At the r2SCAN+D3(BJ) level, Nb₂Re₂S₇Te (space group Pm) shows an average first-shell bond length around the Nb site of 2.448 Å.
According to r2SCAN, BaNb3O8 (space group C2/m) has an average first-shell bond length around the Nb site of 1.925 Å.
According to r2SCAN, NbNi₃Si₂ (space group C2/m) has an average first-shell bond length around the Nb site of 2.890 Å.
According to rVV10, R-Nb₂O₅ has an average first-shell bond length around the Nb site of 1.964 Å.
According to PBEsol, Co₂Nb₃Ge₄ (space group C2/m) has an average first-shell bond length around the Nb site of 2.811 Å.
According to PBEsol, Nb₅Pt (space group C2/m) has an average first-shell bond length around the Nb site of 2.974 Å.